Simulation summary

Q: What does r²SCAN give for an excess electron self-trapped as a small polaron in ordered Mg0.125Zn0.875O in P3m1, #156 (remark: no self-trapped carrier was found)?
A: The self-trapping energy is 0.00 eV.

Q: What does r²SCAN+U+rVV10 give for the (10-11) facet of K3Mo2Br9 in P6_3/m, #176 (Br-terminated, with K beneath)?
A: The atom-projected moment m of the Mo atoms closest to the surface is 2.22 μ_B.

Q: What does r²SCAN give for a self-localized hole in tellurium dioxide in Fdd2, #43?
A: The self-trapping energy is 0.46 eV, the Et − Ev is 1.45 eV, the strain energy of the distorted lattice is 0.99 eV and the activation energy for hopping is 0.25 eV.

Q: What does r²SCAN give for the (100) facet of CePd2Ga2 in P4/nmm, #129 (CePd2Ga2-terminated, with CePd2Ga2 beneath)?
A: The electron work function is 3.9 eV.

Q: What does r²SCAN give for the (100) facet of Sc4PdAg3 in P4/mmm, #123 (terminated by half a plane of Sc, with PdAg3 beneath)?
A: The half the trace of the surface stress tensor (tensile positive) is 1.0 N/m.

Task: estimate the HSE06 result for the (0001) facet of NASICON-type CdZr4(PO4)6 (Zr-terminated, with 3 O beneath, from the bulk band edges).
Answer: electron affinity χ 2.6 eV

Task: estimate the r²SCAN+rVV10 result for BaSrIrGa in R3m.
Answer: bulk interlayer spacing 8.44 Å and shortest interlayer contact 4.88 Å

Task: estimate the HSE06 result for the H_i defect in La3Cu3Sb4 in I-43d, #220.
Answer: ε(+1/0) − Ev 0.54 eV and Ec − ε(+1/0) 0.00 eV